r²SCAN run on PtCuSb4 in P21/c finished: colour CIELAB (L*) = 82, colour CIELAB (a*) = 2, colour CIELAB (b*) = -2, colour CIELAB (C*) = 3
r²SCAN run on Heusler Ir2MnAl finished: colour CIELAB (L*) = 75, colour CIELAB (a*) = 2, colour CIELAB (b*) = 0.00, colour CIELAB (C*) = 2
r²SCAN run on AgAu3 in I4/mmm, No. 139 finished: colour CIELAB (L*) = 89, colour CIELAB (a*) = 9, colour CIELAB (b*) = 31, colour CIELAB (C*) = 33
r²SCAN run on Sc2Zr3Zn2 in R3m, No. 160 finished: colour CIELAB (L*) = 82, colour CIELAB (a*) = -3, colour CIELAB (b*) = 3, colour CIELAB (C*) = 5
r²SCAN run on Zr2Rh2Ga3 in C2/m, No. 12 finished: colour CIELAB (L*) = 75, colour CIELAB (a*) = 3, colour CIELAB (b*) = 3, colour CIELAB (C*) = 4
r²SCAN run on InZr5S8 in C2/m, No. 12 finished: colour CIELAB (L*) = 53, colour CIELAB (a*) = 3, colour CIELAB (b*) = -11, colour CIELAB (C*) = 11
r²SCAN run on Fe4Rh2Pd3 in P-3m1 finished: colour CIELAB (L*) = 81, colour CIELAB (a*) = 0.00, colour CIELAB (b*) = 1, colour CIELAB (C*) = 1
r²SCAN run on Ca3La3Si4 in Amm2 finished: colour CIELAB (L*) = 75, colour CIELAB (a*) = 0.00, colour CIELAB (b*) = 0.00, colour CIELAB (C*) = 0.00
r²SCAN run on BaAg2Au2 in I4/mmm finished: colour CIELAB (L*) = 80, colour CIELAB (a*) = -10, colour CIELAB (b*) = 11, colour CIELAB (C*) = 15
r²SCAN run on La2Ni3RuSi4 in P-4m2 finished: colour CIELAB (L*) = 76, colour CIELAB (a*) = -2, colour CIELAB (b*) = 3, colour CIELAB (C*) = 4
r²SCAN run on Sr3Zn2Ga4 in P-6m2, No. 187 finished: colour CIELAB (L*) = 77, colour CIELAB (a*) = -4, colour CIELAB (b*) = 16, colour CIELAB (C*) = 17
r²SCAN run on MgZnSi in Pnma, No. 62 finished: colour CIELAB (L*) = 81, colour CIELAB (a*) = 0.00, colour CIELAB (b*) = -7, colour CIELAB (C*) = 7